{"compound": "Rb5AuO2Se", "space_group": "P4/mmm", "method": "DFT-HSE06", "computed direct band gap [eV]": 2.537}
{"compound": "vacancy-ordered double perovskite Rb2PtCl6", "space_group": "Fm-3m", "system": "-0.5% biaxial strain in the (001) plane", "method": "DD-RSH-CAM", "computed direct band gap [eV]": 4.912}
{"compound": "Xe", "space_group": "P63/mmc", "system": "at 4.5 GPa", "method": "HSEsol", "computed direct band gap [eV]": 7.489, "harmonic mean of the directional hole effective masses [mₑ]": 0.855, "experiment": "Xe (solid, Fm-3m) at ambient pressure: band gap = 9.3 eV (55 K)"}
{"compound": "Sr₂TeSeV₄O₁₆", "space_group": "C2/m", "system": "at 6 GPa", "method": "DFT-HSE06", "computed direct band gap [eV]": 2.125}
{"compound": "In₄AlP₂As₃", "space_group": "R3m", "method": "HSE06+D3(BJ)", "computed direct band gap [eV]": 0.909}
{"compound": "Na₂LiWO₃H₃", "space_group": "R3", "method": "DFT-r2SCAN", "computed direct band gap [eV]": 3.931}
{"compound": "PdSnSe₄", "space_group": "C2/m", "system": "C2/m symmetry prior to optimization", "method": "DFT-HSE06", "computed direct band gap [eV]": 0.908, "harmonic mean of the directional hole effective masses [mₑ]": 0.253}
{"compound": "KTlAu₂I₄", "space_group": "I222", "method": "MN12-SX", "computed direct band gap [eV]": 3.368}
{"compound": "ordered Cd₀.₅Hg₀.₅S", "space_group": "R3m", "system": "(10-10) in-plane biaxial strain of +0.75%", "method": "DFT-HSE06", "computed direct band gap [eV]": 1.039, "ΔE vs. the undeformed cell [meV per atom]": 0.734, "average in-plane stress (tensile positive) [GPa]": 0.618}
{"compound": "NaMgYI₆", "space_group": "P312", "system": "same cell size and shape as NaMgBiI₆", "method": "DFT-HSE06", "computed direct band gap [eV]": 3.908}
{"compound": "alpha-SnS", "space_group": "Pnma", "system": "-0.8% biaxial strain in the (001) plane", "method": "LC-ωPBE", "computed direct band gap [eV]": 5.907, "experiment": "unstrained SnS (orthorhombic, Pnma): smallest direct gap = 1.3 eV (bulk)"}
{"compound": "Sr₂SiTeSe₃", "space_group": "P2₁/m", "method": "DFT-HSE06", "computed direct band gap [eV]": 2.481}
{"compound": "Hf4ZrSe10", "system": "sheet, +0.75% biaxial strain in its plane", "method": "HISS+SOC", "computed direct band gap [eV]": 2.340}
{"compound": "C₇H₆FN₃O₄S₂", "space_group": "P1", "method": "HSE06+D3", "computed direct band gap [eV]": 4.733}
{"compound": "In5Ga3N8", "space_group": "C2/m", "method": "DFT-HSE06", "computed direct band gap [eV]": 1.399}
{"compound": "Sr4MgO5", "space_group": "I4/m", "method": "MVS", "computed direct band gap [eV]": 4.271}
{"compound": "CsO₂Cl", "space_group": "Cmcm", "method": "mTASK", "computed direct band gap [eV]": 4.886}
{"compound": "ordered In₀.₅Ga₀.₅S", "space_group": "P3m1", "system": "same cell size and shape as InGaSe₂", "method": "HSEsol", "computed direct band gap [eV]": 1.366, "harmonic mean of the directional hole effective masses [mₑ]": 0.723}
{"compound": "BeZn₃SSe₃", "space_group": "Cm", "method": "DFT-PBEsol", "computed direct band gap [eV]": 1.783}
{"compound": "C₂₀H₁₀N₄O₂", "space_group": "P-1", "method": "HSE06+D3(BJ)", "computed direct band gap [eV]": 1.858, "harmonic mean of the directional hole effective masses [mₑ]": 2.915}
{"compound": "ScInGaAlSe6", "space_group": "R3", "method": "DFT-PBEsol", "computed direct band gap [eV]": 1.043}
{"compound": "In6WO12", "space_group": "R-3", "system": "-1.5% biaxial strain in the (11-20) plane", "method": "DFT-HSE06", "computed direct band gap [eV]": 3.863, "ΔE vs. the undeformed cell [meV per atom]": 5.147, "average in-plane stress (tensile positive) [GPa]": -4.205}
{"compound": "PbGa₂Te₄", "space_group": "Cccm", "method": "DFT (LDA)", "computed direct band gap [eV]": 0.759}
{"compound": "MgZn2Cl6", "space_group": "C2/m", "system": "-2.25% biaxial strain in the (001) plane", "method": "DFT-HSE06", "computed direct band gap [eV]": 6.095, "harmonic mean of the directional hole effective masses [mₑ]": 1.003}